Simulation summary

CSi3 in P-4m2, tetragonal, biaxial ε∥ = +0.8%, (001) plane by PBEsol (remark: doubtful) -> isotropically averaged Drude plasma energy 1.855 eV, c-axis unscreened plasma energy 1.508 eV, mean ρ0 × λ over crystal directions 67.27 10⁻¹⁶ Ω m², ρ × λ parallel to the c axis 99.45 10⁻¹⁶ Ω m²
CuGeTa in P6_3/mmc, hexagonal by PBEsol -> isotropically averaged Drude plasma energy 4.206 eV, basal-plane Drude plasma energy ħω_p 3.424 eV, c-axis unscreened plasma energy 5.443 eV, mean ρ0 × λ over crystal directions 12.03 10⁻¹⁶ Ω m², ρλ perpendicular to the c-axis 15.06 10⁻¹⁶ Ω m², ρ × λ parallel to the c axis 8.573 10⁻¹⁶ Ω m²
osmium dioxide in P4_2/mnm, tetragonal, under +1.8% shear between [110] and [001] by PBEsol -> isotropically averaged Drude plasma energy 3.459 eV, mean ρ0 × λ over crystal directions 15.09 10⁻¹⁶ Ω m², energy difference ΔE with respect to the unstrained lattice 1.123 meV per atom, tangential stress 1.886 GPa
Ca3CuSr in Pm-3m, cubic by r2SCAN -> isotropically averaged Drude plasma energy 3.316 eV, mean ρ0 × λ over crystal directions 20.95 10⁻¹⁶ Ω m²
BaAl2H2 in P-3m1 by PBEsol (remark: doubtful) -> isotropically averaged Drude plasma energy 1.667 eV, basal-plane Drude plasma energy ħω_p 1.759 eV, c-axis unscreened plasma energy 1.464 eV, mean ρ0 × λ over crystal directions 103.0 10⁻¹⁶ Ω m², ρλ perpendicular to the c-axis 94.39 10⁻¹⁶ Ω m², ρ × λ parallel to the c axis 126.0 10⁻¹⁶ Ω m²
Al4HfTi in F-43m, cubic by r2SCAN (remark: doubtful) -> isotropically averaged Drude plasma energy 1.614 eV
LaNi4Sc in F-43m, cubic by PBEsol -> isotropically averaged Drude plasma energy 2.634 eV, mean ρ0 × λ over crystal directions 23.67 10⁻¹⁶ Ω m², νH 0.338, polycrystalline P-wave velocity 4.958 km/s, polycrystalline transverse sound velocity 2.452 km/s, elastic Debye temperature θD 335.9 K
BaGa2 in I41/amd by r2SCAN (remark: doubtful) -> isotropically averaged Drude plasma energy 2.759 eV, basal-plane Drude plasma energy ħω_p 2.673 eV, c-axis unscreened plasma energy 2.924 eV
AlCu4Ti in F-43m, cubic by PBEsol -> isotropically averaged Drude plasma energy 3.167 eV, mean ρ0 × λ over crystal directions 12.42 10⁻¹⁶ Ω m², νH 0.321, polycrystalline P-wave velocity 5.791 km/s, polycrystalline transverse sound velocity 2.977 km/s, elastic Debye temperature θD 424.1 K
IrMoV2 in Fm-3m, cubic by PBEsol -> isotropically averaged Drude plasma energy 4.680 eV, mean ρ0 × λ over crystal directions 7.964 10⁻¹⁶ Ω m², νH 0.308, polycrystalline P-wave velocity 6.073 km/s, polycrystalline transverse sound velocity 3.198 km/s, elastic Debye temperature θD 445.4 K
YZr3 in Pmm2, orthorhombic by r2SCAN -> isotropically averaged Drude plasma energy 2.917 eV, mean ρ0 × λ over crystal directions 22.73 10⁻¹⁶ Ω m²
Mg2LaAg in F-43m by PBEsol (remark: doubtful) -> isotropically averaged Drude plasma energy 2.233 eV
TaV2W3 in Amm2, on the lattice of TaNb2W3 by r2SCAN (remark: doubtful) -> isotropically averaged Drude plasma energy 5.549 eV
AsCoTe in Pmn2_1, orthorhombic by PBEsol (remark: doubtful: two programs disagree under PBEsol) -> isotropically averaged Drude plasma energy 2.255 eV
Cu2GeSnY2 in P3m1, trigonal by r2SCAN (remark: doubtful) -> isotropically averaged Drude plasma energy 1.863 eV, c-axis unscreened plasma energy 1.105 eV, ρ × λ parallel to the c axis 168.0 10⁻¹⁶ Ω m²
LaNiGe in P4/nmm by PBEsol -> isotropically averaged Drude plasma energy 3.235 eV, basal-plane Drude plasma energy ħω_p 3.309 eV, c-axis unscreened plasma energy 3.080 eV, mean ρ0 × λ over crystal directions 16.35 10⁻¹⁶ Ω m², ρλ perpendicular to the c-axis 15.77 10⁻¹⁶ Ω m², ρ × λ parallel to the c axis 17.65 10⁻¹⁶ Ω m²
AuCaCu4 in F-43m, cubic by PBEsol -> isotropically averaged Drude plasma energy 5.117 eV, mean ρ0 × λ over crystal directions 11.92 10⁻¹⁶ Ω m², νH 0.353, polycrystalline P-wave velocity 4.186 km/s, polycrystalline transverse sound velocity 1.993 km/s, elastic Debye temperature θD 273.7 K
AuNSr3 in Pm-3m, cubic by PBEsol -> isotropically averaged Drude plasma energy 3.102 eV, mean ρ0 × λ over crystal directions 24.63 10⁻¹⁶ Ω m², νH 0.254, polycrystalline P-wave velocity 3.719 km/s, polycrystalline transverse sound velocity 2.135 km/s, elastic Debye temperature θD 236.3 K
CN2Ta2V in Cm, monoclinic by r2SCAN (remark: doubtful) -> isotropically averaged Drude plasma energy 3.573 eV
Ir2Na in Fd-3m, cubic by PBEsol -> isotropically averaged Drude plasma energy 3.913 eV, mean ρ0 × λ over crystal directions 11.22 10⁻¹⁶ Ω m², νH 0.418
AlSr4Zn in P4/mmm, tetragonal, lattice fixed to that of Ca4ZnAl by r2SCAN -> isotropically averaged Drude plasma energy 3.262 eV, basal-plane Drude plasma energy ħω_p 3.502 eV, c-axis unscreened plasma energy 2.719 eV, mean ρ0 × λ over crystal directions 22.26 10⁻¹⁶ Ω m², ρλ perpendicular to the c-axis 19.05 10⁻¹⁶ Ω m², ρ × λ parallel to the c axis 33.58 10⁻¹⁶ Ω m²
N2Sc2Zr in R-3m, rhombohedral by r2SCAN (remark: doubtful) -> isotropically averaged Drude plasma energy 2.788 eV, c-axis unscreened plasma energy 1.911 eV
MgPd5 in P-62m, hexagonal by PBEsol -> isotropically averaged Drude plasma energy 3.916 eV, basal-plane Drude plasma energy ħω_p 4.045 eV, c-axis unscreened plasma energy 3.645 eV, mean ρ0 × λ over crystal directions 11.77 10⁻¹⁶ Ω m², ρλ perpendicular to the c-axis 11.44 10⁻¹⁶ Ω m², ρ × λ parallel to the c axis 12.50 10⁻¹⁶ Ω m²
OSc3Sn in Pm-3m, cubic by PBEsol -> isotropically averaged Drude plasma energy 4.067 eV, mean ρ0 × λ over crystal directions 9.983 10⁻¹⁶ Ω m², νH 0.343, polycrystalline P-wave velocity 5.514 km/s, polycrystalline transverse sound velocity 2.694 km/s, elastic Debye temperature θD 350.7 K
MoNi2 in Fd-3m, cubic by PBEsol (remark: doubtful: two programs disagree under PBEsol) -> isotropically averaged Drude plasma energy 2.317 eV, mean ρ0 × λ over crystal directions 12.91 10⁻¹⁶ Ω m²
SiSn3Sr in Fmm2, orthorhombic, lattice fixed to that of SrAlSn3 by PBEsol -> isotropically averaged Drude plasma energy 5.509 eV, mean ρ0 × λ over crystal directions 14.33 10⁻¹⁶ Ω m²
AsGa2N in R3m, rhombohedral, under 3 GPa pressure by r2SCAN (remark: doubtful) -> isotropically averaged Drude plasma energy 2.230 eV, basal-plane Drude plasma energy ħω_p 2.499 eV, c-axis unscreened plasma energy 1.560 eV
ScZr3 in Pmm2, orthorhombic, lattice fixed to that of YZr3 by r2SCAN -> isotropically averaged Drude plasma energy 2.878 eV, mean ρ0 × λ over crystal directions 20.94 10⁻¹⁶ Ω m²
AgAuO2 in Pmmm, orthorhombic by PBEsol (remark: doubtful) -> isotropically averaged Drude plasma energy 2.528 eV
BaLaPt4 in F-43m, cubic by PBEsol -> isotropically averaged Drude plasma energy 4.198 eV, mean ρ0 × λ over crystal directions 11.85 10⁻¹⁶ Ω m², νH 0.333, polycrystalline P-wave velocity 3.844 km/s, polycrystalline transverse sound velocity 1.926 km/s, elastic Debye temperature θD 237.4 K
CaRu2Ga3 in P6/mmm by r2SCAN -> isotropically averaged Drude plasma energy 3.832 eV, basal-plane Drude plasma energy ħω_p 2.740 eV, c-axis unscreened plasma energy 5.388 eV, mean ρ0 × λ over crystal directions 17.37 10⁻¹⁶ Ω m², ρλ perpendicular to the c-axis 27.08 10⁻¹⁶ Ω m², ρ × λ parallel to the c axis 10.12 10⁻¹⁶ Ω m²
HfNbPd in P4/nmm, on the lattice of HfNbAg by r2SCAN (remark: doubtful) -> isotropically averaged Drude plasma energy 4.221 eV, basal-plane Drude plasma energy ħω_p 4.314 eV